When interfacial diffusion of Cu at the Ru(0001)/TiN(111) coincidence interface with Ti-terminated TiN (16:13 heterointerface supercell, azimuthal angle 13.9°, misfit strain of 0.3% and 0.3% accommodated in TiN) is calculated with RPBE (remark: the same calculation in r2SCAN missed its lab check; an idealized interface), the vacancy-mediated migration barrier of substitutional Cu on Ru sites along [21̄1̄0], as an Cu–vacancy pair is 2.18 eV and the vacancy-mediated migration barrier of substitutional Cu on Ru sites along [011̄0], as an Cu–vacancy pair is 2.18 eV.